DFT results

* ordered W₀.₇₅Mo₀.₂₅O₃ (P4mm), biaxially strained by +1.5% in the (001) plane: PBEsol (remark: doubtful) energy relative to the unstrained cell 8.544 meV/atom